Computed values

Al8AsN7 (No. 42) / GGA-PBEsol (remark: without LO-TO splitting) / highest zone-center phonon frequency: 711 cm⁻¹
PbSeTeZn (No. 10) / PET-OMat-S (machine-learned potential) (remark: without LO-TO splitting) / highest zone-center phonon frequency: 169 cm⁻¹
Au2CoInNi (No. 156) / MACE-MPA-0 (machine-learned potential) (remark: without LO-TO splitting) / highest zone-center phonon frequency: 201 cm⁻¹
CdCsO6P3 (No. 146) / GGA-PBEsol (remark: without LO-TO splitting) / highest zone-center phonon frequency: 1066 cm⁻¹